{"compound": "clean ruthenium (0001) surface", "system": "reaction Ru(tmm)(CO)3 → Ru(tmm)(CO)2* + CO* (Ru(tmm)(CO)3 = tricarbonyl(trimethylenemethane)ruthenium) at a full inhibitor layer of trichloro(propyl)silane (bound by Si(nPr)Cl3 → SiC3H7Cl* + 2 Cl*; 1.3 per nm²), 1.57 nm² supercell", "method": "r2SCAN+rVV10", "remark": "the inhibitors move aside, over an unknown barrier", "shorter of the two Ru-C distances involved in the reaction at the transition state [Å]": 1.90, "larger reactive Ru-C separation at the transition state [Å]": 2.75, "reacting ruthenium–ruthenium internuclear distance in the activated complex [Å]": 2.73}
{"compound": "bare Cu(111)", "system": "reaction Ru(tmm)(CO)3 → Ru(tmm)(CO)2* + CO* (Ru(tmm)(CO)3 = tricarbonyl(trimethylenemethane)ruthenium) at a full inhibitor layer of aniline (bound by aniline → C6H6N* + ½ H2; 5.4 per nm²), 1.48 nm² cell", "method": "r2SCAN+rVV10", "remark": "a surface atom is drawn up, over an unknown barrier; an unconfirmed saddle", "reacting Ru···C separation at the transition state [Å]": 3.06, "reacting C···Cu separation at the transition state [Å]": 1.83}